Simulation summary

r2SCAN+rVV10 with HSE06 band edges gives MgPSe3 on In2Se3-down (remark: this method failed a lab check: barrier for holes) a valence band offset E<sub>v</sub>(bottom layer) − E<sub>v</sub>(top layer) of 1.10 eV.